Simulation summary

formula, space group, system, method, volume per atom [Å^3/atom]
Au2Mn, I4/mmm, -3% (001) biaxial strain, AM05, 15.6
TiZrHf2Se8, I-4, -, SevenNet-l3i5 (machine-learned potential), 23.9